First-principles data

Q: What does DFT (PBEsol) give for the (21-31) twin in hcp Ru with Mn atoms at the boundary (substituting for Ru, 1.07 solute atoms per nm²)?
A: The magnetic moment of the Mn solute is 2.11 μ_B.

Q: What does DFT (PBEsol) give for fluorite CoSi2 Σ5 (310)[001] symmetric tilt grain boundary with Mn replacing Co (1.12 solute atoms per nm²) (remark: a lower structure may exist)?
A: The magnetic moment of the Mn solute is 2.46 μ_B.